1. SnSb2Te4 [R-3m, No. 166], two-dimensional (2D) nanosheet, thickness 1 layer: PBE calculated lowest direct band-gap energy E_dir 0.830 eV